Computed values

monoclinic ordered In₀.₅Al₀.₅N [Cm, #8], Si incorporated on the N sublattice (Si_N) (next to 3 Al and 1 In), 1 in every 16, with +1% equibiaxial strain parallel to (101̄0) in the ordered crystal's frame; PBE+D3(BJ); calculated widest DOS gap near the Fermi level EF 0.458 eV; calculated E_gap (HOMO-LUMO) 0.000 eV [lab value: In0.5Al0.5N (alloy, wurtzite, P63mc): optical gap 2.56 eV (film, sputtered on sapphire, degenerate n-type 10^20-10^21 cm-3, Burstein-Moss shifted)]